{"formula": "PbGe2Se3", "sg": "Ama2, no. 40", "xc": "r²SCAN+rVV10", "density [g/cm3]": 6.44, "formation energy ΔEcp relative to the most competing phases [meV atom⁻¹]": 46, "crystal binding energy relative to isolated atoms [eV/atom]": 3.56}
{"formula": "NaVWO6", "sg": "R3", "xc": "PBE", "density [g/cm3]": 5.24, "formation energy ΔEcp relative to the most competing phases [meV atom⁻¹]": 84, "crystal binding energy relative to isolated atoms [eV/atom]": 5.91}
{"formula": "LaNiAsN", "sg": "P-6m2, no. 187", "xc": "r²SCAN", "density [g/cm3]": 7.36, "crystal binding energy relative to isolated atoms [eV/atom]": 4.81, "density of states at the Fermi level [per eV per atom]": 0.855}
{"formula": "Pd2Sb", "sg": "P6_3/mmc, no. 194", "xc": "r²SCAN", "density [g/cm3]": 10.68, "formation energy ΔEcp relative to the most competing phases [meV atom⁻¹]": 95, "crystal binding energy relative to isolated atoms [eV/atom]": 3.93, "density of states at the Fermi level [per eV per atom]": 0.46, "experimental value": "Pd2Sb (naldrettite, Cmc21): density = 10.694 g/cm³ (calculated from X-ray cell)"}
{"formula": "Ca2Pd3Sb", "sg": "R-3m, no. 166", "xc": "PBEsol", "density [g/cm3]": 7.32, "density of states at the Fermi level [per eV per atom]": 0.43}
{"formula": "La3Co", "sg": "P-6m2", "xc": "r²SCAN+rVV10", "density [g/cm3]": 6.61, "formation energy ΔEcp relative to the most competing phases [meV atom⁻¹]": 219, "crystal binding energy relative to isolated atoms [eV/atom]": 4.23}
{"formula": "half-Heusler TaIrGe", "xc": "r²SCAN", "density [g/cm3]": 13.82, "crystal binding energy relative to isolated atoms [eV/atom]": 7.02}
{"formula": "LiSrBi2Br", "sg": "P4/nmm", "xc": "r²SCAN+rVV10", "density [g/cm3]": 5.35, "formation energy ΔEcp relative to the most competing phases [meV atom⁻¹]": 458, "crystal binding energy relative to isolated atoms [eV/atom]": 2.70, "density of states at the Fermi level [per eV per atom]": 0.47}
{"formula": "NaPt2Al", "sg": "I4/mmm, no. 139", "xc": "r²SCAN", "density [g/cm3]": 12.22, "crystal binding energy relative to isolated atoms [eV/atom]": 4.59, "density of states at the Fermi level [per eV per atom]": 0.196}
{"formula": "PrMgPdZn3", "sg": "R3m, no. 160", "xc": "r²SCAN", "density [g/cm3]": 7.12, "formation energy ΔEcp relative to the most competing phases [meV atom⁻¹]": 48, "density of states at the Fermi level [per eV per atom]": 0.44}
{"formula": "Mo6IrSi", "sg": "Pm-3, no. 200", "xc": "r²SCAN", "density [g/cm3]": 11.03, "formation energy ΔEcp relative to the most competing phases [meV atom⁻¹]": 29, "crystal binding energy relative to isolated atoms [eV/atom]": 5.92, "density of states at the Fermi level [per eV per atom]": 0.47}
{"formula": "Bi2O2S (bismuth oxysulfide)", "sg": "Pnnm, no. 58", "xc": "r²SCAN", "density [g/cm3]": 8.87, "formation energy ΔEcp relative to the most competing phases [meV atom⁻¹]": -29, "crystal binding energy relative to isolated atoms [eV/atom]": 3.68}
{"formula": "NaMg2Pd2Pt", "sg": "P4/mmm, no. 123", "xc": "r²SCAN", "density [g/cm3]": 8.06, "formation energy ΔEcp relative to the most competing phases [meV atom⁻¹]": 37, "crystal binding energy relative to isolated atoms [eV/atom]": 3.63, "density of states at the Fermi level [per eV per atom]": 0.23}
{"formula": "Ca5As3", "sg": "P63/mcm", "xc": "r²SCAN+rVV10", "density [g/cm3]": 3.40, "formation energy ΔEcp relative to the most competing phases [meV atom⁻¹]": -29, "crystal binding energy relative to isolated atoms [eV/atom]": 3.86, "density of states at the Fermi level [per eV per atom]": 0.06, "experimental value": "density = 3.42 g/cm³ (Mn5Si3 type, X-ray density, X-ray diffraction)"}
{"formula": "cubic scandium oxide", "sg": "Ia-3, no. 206", "xc": "r²SCAN", "density [g/cm3]": 3.85, "formation energy ΔEcp relative to the most competing phases [meV atom⁻¹]": -898, "crystal binding energy relative to isolated atoms [eV/atom]": 7.17, "experimental value": "density = 3.841 g/cm³ (cubic, theoretical density), cohesive energy = 7.07 eV per atom (heats of formation)"}
{"formula": "LiBTe2", "sg": "I-42d", "xc": "r²SCAN", "density [g/cm3]": 4.81, "crystal binding energy relative to isolated atoms [eV/atom]": 3.35}
{"formula": "Ti4Ag3O", "sg": "P-3m1", "xc": "r²SCAN", "density [g/cm3]": 7.17, "formation energy ΔEcp relative to the most competing phases [meV atom⁻¹]": 79, "crystal binding energy relative to isolated atoms [eV/atom]": 4.47, "density of states at the Fermi level [per eV per atom]": 0.43}
{"formula": "LiAu4", "sg": "I4/m, no. 87", "xc": "r²SCAN", "density [g/cm3]": 15.76, "formation energy ΔEcp relative to the most competing phases [meV atom⁻¹]": 17, "crystal binding energy relative to isolated atoms [eV/atom]": 3.33, "density of states at the Fermi level [per eV per atom]": 0.24}
{"formula": "quadruple perovskite calcium copper titanate", "xc": "r²SCAN+U", "density [g/cm3]": 5.04, "formation energy ΔEcp relative to the most competing phases [meV atom⁻¹]": 11}
{"formula": "SrIr2GeSi", "sg": "I4mm, no. 107", "xc": "r²SCAN", "density [g/cm3]": 10.33, "formation energy ΔEcp relative to the most competing phases [meV atom⁻¹]": -8, "crystal binding energy relative to isolated atoms [eV/atom]": 5.77, "density of states at the Fermi level [per eV per atom]": 0.24}
{"formula": "YAl2Si2", "sg": "P-3m1", "xc": "r²SCAN", "density [g/cm3]": 3.31, "formation energy ΔEcp relative to the most competing phases [meV atom⁻¹]": -13, "crystal binding energy relative to isolated atoms [eV/atom]": 4.55, "density of states at the Fermi level [per eV per atom]": 0.31}
{"formula": "TlBa2TeO6", "sg": "R-3, no. 148", "xc": "r²SCAN", "density [g/cm3]": 7.41, "formation energy ΔEcp relative to the most competing phases [meV atom⁻¹]": 14, "crystal binding energy relative to isolated atoms [eV/atom]": 4.53, "density of states at the Fermi level [per eV per atom]": 0.12}
{"formula": "La3NpO8", "sg": "Cmc21", "xc": "r²SCAN", "density [g/cm3]": 7.29, "crystal binding energy relative to isolated atoms [eV/atom]": 6.66}
{"formula": "BeCdSiP4", "sg": "I-4, no. 82", "xc": "r²SCAN+rVV10", "density [g/cm3]": 3.51, "crystal binding energy relative to isolated atoms [eV/atom]": 3.61}